Calculated properties

optB88-vdW predicts that the IrNi₃ (112̄0) surface (R3̄m, rhombohedral) (6.5 Å slab) has a density of states within about 0.2 eV of the Fermi level of 1.863 states/eV per atom, a spin polarisation near the Fermi level of -42.36 % and a largest spin moment on one atom of 0.718 μB.
GGA-PBEsol predicts that the LaNi₂Si₂ (1 0 0) surface (I4/mmm, tetragonal) (8.2 Å slab) has a surface energy of 1.61 J/m2.
MS2 gives the (010) surface of FeAs2 (Pnnm) (18.0 Å film) (remark: doubtful) an electron affinity of 4.92 eV.
r²SCAN gives the Ca₃CdO₄ (1 1 0) surface (P4/mmm, tetragonal) (4.8 Å slab) an ionization energy of 4.21 eV.
GGA-PBEsol gives Ag substituting for Os in Os (P63/mmc) (under +1.5% of biaxial strain in the (0001) plane, 2.78% Ag) a density of states within about 0.4 eV of the Fermi level of 0.590 states/eV per atom.
PBE+D3(BJ) predicts that a neutral vacant Cl site (1-fold site) in HfCl₄ (hafnium tetrachloride) (P1̄, triclinic) (simulation box of 30 atoms) has a net spin moment of the cell of 0.999 μB and a largest spin moment on one atom of 0.370 μB.
HSE predicts that a neutral vacant Zn site in Mg₂CdZnO₄ (P3m1, trigonal) (simulation box of 32 atoms) has a theoretical widest gap near the Fermi level of 1.525 eV, a theoretical gap between filled and empty levels of 0.151 eV, a net spin moment of the cell of 2 μB and a largest spin moment on one atom of 0.456 μB.
r²SCAN gives MoNi (P4/nmm, tetragonal) (remark: doubtful: it includes the strain energy of another functional's geometry) a formation energy of 0.12 eV/atom.
DFT-LDA predicts that P on the S site in TiSeS (P3̄m1, trigonal) (substitution level 1/8) has a density of states within about 0.4 eV of the Fermi level of 0.296 states/eV per atom.
GGA-PBEsol predicts that a neutral Ti-on-W antisite in WTiO4 (Pnc2) (24-atom cell) has a density of states within about 0.4 eV of the Fermi level of 0.486 states/eV per atom.
SCAN predicts that YAl₃P₄ (Cm, monoclinic) (remark: doubtful: it includes the strain energy of another functional's geometry) has a formation energy of -0.76 eV/atom.
PBEsol+D3(BJ) predicts that InGa₂AlO₆ (R3, rhombohedral) has a mean electron effective mass of 0.22 m_e.